Simulation summary

formula & space group & system & theory & frequency below which heat is carried (50%) [cm-1] & frequency below which heat is carried (90%) [cm-1] \\
\hline
B2 Ce1 Cr1 O6 & No. 148 & at T = 300 K & r2SCAN+U & 64 & 248 \\